Sr2Mg3O5 (No. 71), uniaxially strained by +0.8% along [001] | HSE06 hybrid DFT | V/N: 12.9 Å^3/atom